Simulation summary

| formula | space group | functional | remark | result |
|---|---|---|---|---|
| Mn2IrSi | F-43m, no. 216 | r2SCAN meta-GGA | doubtful | elastic stiffness c11 82.77 GPa; elastic stiffness c12 160.2 GPa; elastic stiffness c44 67.07 GPa |
| LaAuZnAs2 | P3m1, no. 156 | MACE-MPA-0 (machine-learned potential) | doubtful: the cell is unstable against strain in DFT | elastic stiffness c11 106.3 GPa; elastic stiffness c12 31.06 GPa; elastic stiffness c13 18.00 GPa; elastic stiffness c33 71.66 GPa; elastic stiffness c44 -17.09 GPa |
| TaRuRhGe | I-4m2, no. 119 | PET-OMat-S (machine-learned potential) | - | elastic stiffness c11 234.7 GPa; elastic stiffness c12 236.0 GPa; elastic stiffness c13 178.5 GPa; elastic stiffness c33 333.7 GPa; elastic stiffness c44 54.32 GPa |
| YInBi2 | P4/mmm, no. 123 | PET-OMat-S (machine-learned potential) | - | elastic stiffness c11 49.25 GPa; elastic stiffness c12 37.46 GPa; elastic stiffness c13 24.89 GPa; elastic stiffness c33 70.66 GPa; elastic stiffness c44 -2.05 GPa |
| Zn6InGa8 | R-3, no. 148 | PET-MAD-S 1.6 (machine-learned potential) | - | elastic stiffness c11 53.86 GPa; elastic stiffness c12 76.70 GPa; elastic stiffness c13 43.39 GPa; elastic stiffness c33 109.9 GPa; elastic stiffness c44 21.37 GPa |
| CoAl | P213, no. 198 | EAM (force field) | - | elastic stiffness c11 79.99 GPa; elastic stiffness c12 97.85 GPa; elastic stiffness c44 -8.15 GPa |
| MoCoNi2 | I4/mmm, no. 139 | EAM (force field) | - | elastic stiffness c11 126.6 GPa; elastic stiffness c12 197.4 GPa; elastic stiffness c13 132.0 GPa; elastic stiffness c33 166.9 GPa; elastic stiffness c44 87.71 GPa |
| ZrFe4Ge2 | P42/mnm, no. 136 | r2SCAN meta-GGA | doubtful | elastic stiffness c11 97.02 GPa; elastic stiffness c12 163.8 GPa; elastic stiffness c13 136.2 GPa; elastic stiffness c33 194.2 GPa; elastic stiffness c44 -65.78 GPa; maximum zone-centre phonon frequency ω_max of the modelled cell 320.6 1/cm |
| Na2TlPS4 | I-42m, no. 121 | DFT (PBEsol) | doubtful: the cell is unstable against strain in DFT | elastic stiffness c11 52.83 GPa; elastic stiffness c12 19.42 GPa; elastic stiffness c13 17.13 GPa; elastic stiffness c33 34.34 GPa; elastic stiffness c44 4.61 GPa |
| Mg3SnSe4 | I-42m, no. 121 | PET-MAD-S 1.6 (machine-learned potential) | - | elastic stiffness c11 54.54 GPa; elastic stiffness c12 38.39 GPa; elastic stiffness c13 39.61 GPa; elastic stiffness c33 46.06 GPa; elastic stiffness c44 -4.88 GPa |
| NaAlSe2 | I-42d, no. 122 | MACE-MPA-0+D3(BJ) (machine-learned potential) | - | elastic stiffness c11 80.08 GPa; elastic stiffness c12 30.20 GPa; elastic stiffness c13 27.61 GPa; elastic stiffness c33 26.72 GPa; elastic stiffness c44 18.27 GPa; maximum zone-centre phonon frequency ω_max of the modelled cell 376.5 1/cm |
| Ti3Mo2Zn | P4/mmm | PET-OMat-S (machine-learned potential) | - | elastic stiffness c11 179.6 GPa; elastic stiffness c12 119.4 GPa; elastic stiffness c13 107.1 GPa; elastic stiffness c33 161.1 GPa; elastic stiffness c44 -10.14 GPa |
| BiSbO4 | I41/a, no. 88 | HSEsol+SOC | doubtful: the cell is unstable against strain in DFT | elastic stiffness c11 211.0 GPa; elastic stiffness c12 162.0 GPa; elastic stiffness c13 86.04 GPa; elastic stiffness c33 181.5 GPa; elastic stiffness c44 29.71 GPa |
| TiIrCoGe | I-4m2, no. 119 | SevenNet-l3i5 (machine-learned potential) | - | elastic stiffness c11 207.3 GPa; elastic stiffness c12 211.5 GPa; elastic stiffness c13 175.3 GPa; elastic stiffness c33 250.3 GPa; elastic stiffness c44 59.12 GPa |
| Sr2MgRhO6 | I4/m, no. 87 | MACE-MPA-0 (machine-learned potential) | not the ground state | elastic stiffness c11 193.6 GPa; elastic stiffness c12 74.07 GPa; elastic stiffness c13 80.78 GPa; elastic stiffness c33 196.4 GPa; elastic stiffness c44 -49.24 GPa |
| La2Rh2Pd | P4/mbm, no. 127 | SevenNet-l3i5 (machine-learned potential) | doubtful: the cell is unstable against strain in DFT | elastic stiffness c11 87.56 GPa; elastic stiffness c12 113.6 GPa; elastic stiffness c13 70.32 GPa; elastic stiffness c33 115.7 GPa; elastic stiffness c44 11.41 GPa |
| MnPtCuAl | F-43m | SevenNet-0 (machine-learned potential) | - | elastic stiffness c11 155.5 GPa; elastic stiffness c12 164.0 GPa; elastic stiffness c44 40.50 GPa |
| Nb5Pt4Cu | P4/mmm | SevenNet-0 (machine-learned potential) | doubtful: it relaxed to a cell whose proportions differ from the given one's by over 8% | elastic stiffness c11 172.1 GPa; elastic stiffness c12 189.7 GPa; elastic stiffness c13 184.0 GPa; elastic stiffness c33 290.0 GPa; elastic stiffness c44 77.56 GPa |
| Fr3IrF6 | Fm-3m, no. 225 | PET-MAD-S 1.6 (machine-learned potential) | - | elastic stiffness c11 77.82 GPa; elastic stiffness c12 20.03 GPa; elastic stiffness c44 0.01 GPa |
| Zr2FeSi2 | P4/mbm, no. 127 | DFT (PBEsol) | doubtful: the cell is unstable against strain in DFT | elastic stiffness c11 -12.20 GPa; elastic stiffness c12 401.2 GPa; elastic stiffness c13 121.7 GPa; elastic stiffness c33 276.2 GPa; elastic stiffness c44 128.1 GPa |
| Ba2CuZn | P63/mmc | SevenNet-l3i5 (machine-learned potential) | - | elastic stiffness c11 34.05 GPa; elastic stiffness c12 7.50 GPa; elastic stiffness c13 0.09 GPa; elastic stiffness c33 0.55 GPa; elastic stiffness c44 -0.03 GPa |
| ZrPd2Cu | I4/mmm, no. 139 | EAM (force field) | doubtful: it relaxed to a cell whose proportions differ from the given one's by over 8% | elastic stiffness c11 158.0 GPa; elastic stiffness c12 171.7 GPa; elastic stiffness c13 137.8 GPa; elastic stiffness c33 192.3 GPa; elastic stiffness c44 44.30 GPa |
| Cs3AuO | P63/mmc, no. 194 | SevenNet-l3i5+D3(BJ) (machine-learned potential) | - | elastic stiffness c11 19.39 GPa; elastic stiffness c12 7.52 GPa; elastic stiffness c13 4.96 GPa; elastic stiffness c33 20.00 GPa; elastic stiffness c44 -2.05 GPa |
| K2CdGeSe4 | I-4, no. 82 | PET-OMat-S (machine-learned potential) | - | elastic stiffness c11 45.70 GPa; elastic stiffness c12 16.59 GPa; elastic stiffness c13 16.54 GPa; elastic stiffness c33 17.58 GPa; elastic stiffness c44 9.27 GPa |
| KHI2 | I4/mcm, no. 140 | MACE-MPA-0 (machine-learned potential) | - | elastic stiffness c11 21.37 GPa; elastic stiffness c12 13.33 GPa; elastic stiffness c13 4.68 GPa; elastic stiffness c33 8.69 GPa; elastic stiffness c44 0.06 GPa |
| MgLaCuGa2 | I-4m2, no. 119 | PET-OMAD-S (machine-learned potential) | - | elastic stiffness c11 73.97 GPa; elastic stiffness c12 75.11 GPa; elastic stiffness c13 55.72 GPa; elastic stiffness c33 100.8 GPa; elastic stiffness c44 42.44 GPa |
| Ag3InGa3 | P63/mmc | PET-OMat-S (machine-learned potential) | - | elastic stiffness c11 84.41 GPa; elastic stiffness c12 47.72 GPa; elastic stiffness c13 42.67 GPa; elastic stiffness c33 85.00 GPa; elastic stiffness c44 0.06 GPa |
| Ba3FeSb2O6 | P-3m1, no. 164 | MACE-MPA-0 (machine-learned potential) | not the ground state | elastic stiffness c11 77.93 GPa; elastic stiffness c12 79.90 GPa; elastic stiffness c13 38.61 GPa; elastic stiffness c33 131.0 GPa; elastic stiffness c44 -2.75 GPa |
| ZrCoC | P-62m, no. 189 | SevenNet-0 (machine-learned potential) | - | elastic stiffness c11 120.5 GPa; elastic stiffness c12 231.5 GPa; elastic stiffness c13 163.6 GPa; elastic stiffness c33 254.6 GPa; elastic stiffness c44 75.16 GPa |
| MgPd5Ag4 | P4/mmm, no. 123 | EAM (force field) | doubtful: it relaxed to a cell whose proportions differ from the given one's by over 8% | elastic stiffness c11 107.8 GPa; elastic stiffness c12 128.7 GPa; elastic stiffness c13 108.1 GPa; elastic stiffness c33 111.2 GPa; elastic stiffness c44 62.35 GPa |
| Ca4Mg | I4/m, no. 87 | PET-OMat-S (machine-learned potential) | - | elastic stiffness c11 22.25 GPa; elastic stiffness c12 16.09 GPa; elastic stiffness c13 14.81 GPa; elastic stiffness c33 25.06 GPa; elastic stiffness c44 17.09 GPa |
| Ba2In2O5 | P4/mmm | SevenNet-0 (machine-learned potential) | - | elastic stiffness c11 136.5 GPa; elastic stiffness c12 139.1 GPa; elastic stiffness c13 58.66 GPa; elastic stiffness c33 123.1 GPa; elastic stiffness c44 35.49 GPa |